r2SCAN+rVV10 run on CuC10N2H6I4Cl2 (P-1) finished: quadrupole coupling size (N) = 2.55 MHz, highest NQR line (N) = 2.04 MHz, field gradient Vzz (Cl) = 12.8 ×10²¹ V/m², field gradient's asymmetry (Cl) = 0.52, quadrupole coupling size (Cl) = 25.2 MHz, highest NQR line (Cl) = 13.2 MHz